Compound & Case & Functional & Remark & Result \\
\hline
amorphous 1:4:1 indium-gallium-zinc oxide & O atom (bonded to 1 In, 1 Ga and 1 Zn; 3.44 Å from the defect) at an O vacancy with one H 2.0 Å away (charge -1; as H on metal; the missing O was bonded to 1 In and 2 Ga; the metals nearest to the vacant site are Ga at 1.5 Å, In at 1.6 Å, Ga at 2.3 Å, Ga at 3.3 Å and Zn at 3.6 Å) & LAK on r2SCAN geometries & such values missed their lab check; a learned potential made the glass; metals trap two of the electrons, and in HSE06 such forms are almost never as stable as charge +1 & ¹⁷O quadrupolar coupling constant C_Q 3.78 MHz \\
the reaction MoBr3* → MoBr2* + Br* on Si-terminated hexagonal MoSi2(10-11) & - & harmonic transition-state theory on r2SCAN+rVV10//rev-vdW-DF2 & the same calculation in rev-vdW-DF2 missed its lab check on barriers; the surface itself rearranges & base-10 logarithm of the forward reaction rate constant in s⁻¹ at 200 °C 8.6; base-10 logarithm of the forward reaction rate constant in s⁻¹ at 300 °C 9.3; base-10 logarithm of the forward reaction rate constant in s⁻¹ at 400 °C 9.8; log10 of the reverse rate coefficient in s⁻¹ per surface site at 300 °C, for unit coverages of the reacting species 3.9 \\
gaseous BCl2(NEt2) & name: dichloro(diethylamino)borane & G0W0@ωB97X-D3(BJ)//ωB97X-D3(BJ) & not checked against measurements & IE of occupied level 22, numbered from the top with degenerate levels merged 28.8 eV \\
(101) surface of α-cristobalite SiO$_2$ with 4.9 Q³ silanols/nm² & band of the rock of CH2 bonded to C and N (mixed with the torsion of OH bonded to Si; C-C stretch of CH2 bonded to two C; the 2nd highest in wavenumber of 4 such; one mode per cell) at the reacting site after the step O-H* + SiMe3(NC4H8) → O-SiMe2(NC4H8)* + CH4, cell covering 1.6 square nanometres & r2SCAN+rVV10 & such values missed their lab check in r2SCAN+rVV10; the product may have lower forms & ν̃_harm 1059 cm-1 \\
the aqueous oxidation of the Si-Si bond of SiF3-SiH2PH2 (a cluster model of phosphorus-doped silicon) by HO2⁻ & 3 further explicit waters, etchant at 1 mol/L, multistep oxidation & PBE0-D3(BJ)/SMD//B3LYP-D4 & this method missed its lab check; no saddle was found, so a constrained structure stands in for it & ΔG$_{TS1}$ relative to the sum of the isolated reactants (Si–O bond making, T = 25 °C) 22.2 kJ mol⁻¹ \\
CF$_4$/AlN(10$\bar{1}$0), clean surface & non-dissociative adsorption, θ = 1.08 nm⁻² & r2SCAN+rVV10 & not checked against measurements & adsorption energy, negative when adsorption is favourable -0.38 eV \\
Si$_2$Cl$_6$ adsorbed on the (131) surface of C54-phase TiSi$_2$ with mixed Si/Ti termination (lattice parameters a < b < c) & - & detailed balance with unit sticking on r2SCAN+rVV10//rev-vdW-DF2 & the same calculation in rev-vdW-DF2 missed its lab check on binding energies & log10(k$_{des}$/s⁻¹) at 200 °C 4.9; log10(k$_{des}$/s⁻¹) at 300 °C 6.9; log10(k$_{des}$/s⁻¹) at 400 °C 8.3 \\
monoclinic ZrO$_2$($\bar{1}$11) hydroxylated to 4.5 bridged OH groups/nm² & Cl atom (bonded to Hf, and to Zr of the surface; accepting an H bond from O; one of 2 alike) of intact adsorbed HfCp2Cl2, adsorbed at a surface density of 0.75 × 10¹⁴ per cm² & PBEsol ΔSCF on r2SCAN+rVV10 geometries & not checked against measurements; partly dissociated, with a bond stretched by over 18%; at best metastable, as a reacted form is lower; a bond of the surface opens & core-level Cl 2p3/2 binding-energy shift (relative to Cl bonded to Hf in gaseous HfCp2Cl2) -0.79 eV \\